crystal & symmetry & case & method & computed band gap Eg [eV] \\
\hline
WCl6 (tungsten(VI) chloride) & No. 162 & - & HSE06+D3(BJ) & 2.50 \\
ordered Sn0.5Ge0.5O2 & No. 65 & +1.2% biaxial strain in the (100) plane & GW (G0W0@HSE06) & 3.48 \\
Pb3AsO4F3 & No. 1 & - & vdW-DF-C09 & 3.63 \\
Cr2Y2C3 & No. 12 & - & HSEsol & 0.00 \\
FeLiBr2I2 & No. 5 & +1.5% biaxial strain in the (001) plane, other dimensions held & HSE & 2.66 \\
Zr2Ag2In3Sn & Fmmm & - & r²SCAN & 0.00 \\
Mo2W3Ta3 & No. 35 & - & HSE & 0.00 \\
GaCuPd2 & No. 123 & +1.6% biaxial strain in the (001) plane & LDA & 0.00 \\